Task: estimate the DFT (PBEsol) result for an isolated In adatom on clean β-Si3N4(0001) (remark: the same calculation in r2SCAN+rVV10 missed its lab check on metal adatoms; the adatom is metastable, as it's lower once it enters or rearranges the surface; the surface is metastable, as it has a lower form).
Answer: adatom adsorption energy, E_ads = E(slab+atom) − E(slab) − E(atom) -2.966 eV

Q: What does r2SCAN+rVV10 give for isolated Pt(ads) on biaxially strained Ti(0001) (ε = −3%, compressive) (remark: this method missed its lab check on metal adatoms; probably depends on the cell's size; the clean slab's structure differs between functionals)?
A: The adatom adsorption energy, E_ads = E(slab+atom) − E(slab) − E(atom) is -7.291 eV.

Task: estimate the RPBE result for a single Co adatom on the Al(111) surface whose outermost layer is one-quarter Pt (remark: the same calculation in r2SCAN+rVV10 missed its lab check on metal adatoms; a lower site may have been missed; the adatom is metastable, as it's lower once it enters or rearranges the surface; functionals disagree on its spin; the added element's arrangement is assumed).
Answer: adatom adsorption energy, E_ads = E(slab+atom) − E(slab) − E(atom) -3.212 eV

Task: estimate the DFT (PBEsol) result for an isolated Cl adatom on Zn(0001) (remark: not checked against measurements).
Answer: adatom adsorption energy, E_ads = E(slab+atom) − E(slab) − E(atom) -3.258 eV

Task: estimate the DFT (PBEsol) result for Cu/Pt(111) (single Cu adatom, 0.25 ML O) (remark: the same calculation in r2SCAN+rVV10 missed its lab check on metal adatoms; the added element's arrangement is assumed).
Answer: adatom adsorption energy, E_ads = E(slab+atom) − E(slab) − E(atom) -3.082 eV

Q: What does r2SCAN+rVV10 give for a single O adatom on Re(0001) (remark: not checked against measurements)?
A: The adatom adsorption energy, E_ads = E(slab+atom) − E(slab) − E(atom) is -6.749 eV.

Q: What does RPBE give for isolated Au(ads) on biaxially strained Cu(111) (ε = −1.5%, compressive) (remark: the same calculation in r2SCAN+rVV10 missed its lab check on metal adatoms)?
A: The adatom adsorption energy, E_ads = E(slab+atom) − E(slab) − E(atom) is -2.383 eV.

Q: What does r2SCAN+rVV10 give for an isolated Mg adatom on Au(100) (remark: this method missed its lab check on metal adatoms)?
A: The adatom adsorption energy, E_ads = E(slab+atom) − E(slab) − E(atom) is -2.766 eV.

Task: estimate the r2SCAN+rVV10 result for a single Ge adatom on bare TaC(100) (remark: not checked against measurements).
Answer: adatom adsorption energy, E_ads = E(slab+atom) − E(slab) − E(atom) -4.157 eV

Task: estimate the RPBE result for an isolated Pd adatom on Os(0001) (remark: the same calculation in r2SCAN+rVV10 missed its lab check on metal adatoms).
Answer: adatom adsorption energy, E_ads = E(slab+atom) − E(slab) − E(atom) -3.359 eV

Q: What does DFT (PBEsol) give for a single Hf adatom on one-layer WSe2 (remark: the same calculation in r2SCAN+rVV10 missed its lab check on metal adatoms; the adatom is metastable, as it's lower once it enters or rearranges the surface)?
A: The adatom adsorption energy, E_ads = E(slab+atom) − E(slab) − E(atom) is -2.145 eV.

Task: estimate the RPBE result for an isolated Pd adatom on W(100) (remark: the same calculation in r2SCAN+rVV10 missed its lab check on metal adatoms).
Answer: adatom adsorption energy, E_ads = E(slab+atom) − E(slab) − E(atom) -4.159 eV

Q: What does r2SCAN+rVV10 give for a lone cobalt adatom on a pseudomorphic Re monolayer film on Ru(0001) (remark: this method missed its lab check on metal adatoms; the added element's arrangement is assumed)?
A: The adatom adsorption energy, E_ads = E(slab+atom) − E(slab) − E(atom) is -4.349 eV.

Q: What does r2SCAN+rVV10 give for a single N adatom on bare W-terminated WC(0001) (remark: not checked against measurements)?
A: The adatom adsorption energy, E_ads = E(slab+atom) − E(slab) − E(atom) is -6.957 eV.

Task: estimate the rev-vdW-DF2 result for a single Os adatom on Cl-terminated Si(111) (one Cl per surface Si atom) (remark: the same calculation in r2SCAN+rVV10 missed its lab check on metal adatoms; the adatom is metastable, as it's lower once it enters or rearranges the surface; it lies within the top layers, so is no ordinary adatom).
Answer: adatom adsorption energy, E_ads = E(slab+atom) − E(slab) − E(atom) -5.329 eV

Task: estimate the rev-vdW-DF2 result for a single Y adatom on bare Ti-terminated TiN(111) (remark: the same calculation in r2SCAN+rVV10 missed its lab check on metal adatoms).
Answer: adatom adsorption energy, E_ads = E(slab+atom) − E(slab) − E(atom) -4.580 eV